{"formula": "trigonal selenium", "sg": "P3_221", "case": "H_i^0 center, 27-atom cell, from the pure elements", "xc": "r2SCAN+D3(BJ)", "defect formation energy [eV]": 1.08}
{"formula": "Al3N2As", "sg": "Imm2", "case": "(100) facet, 4.9 Å film", "xc": "r2SCAN+SOC", "electron affinity (EA) [eV]": 3.95}
{"formula": "alpha-molybdenum disilicide", "case": "(001) facet, 7.9 Å film", "xc": "DFT-PBE", "γ_surf [J m-2]": 2.28}
{"formula": "Bi5SbTe6", "sg": "P3m1", "case": "V_Te^0 center (site 3 of 6), 36-atom cell, from the pure elements", "xc": "r2SCAN+D3(BJ)", "remark": "doubtful: it includes the strain energy of another functional's geometry", "defect formation energy [eV]": 1.88}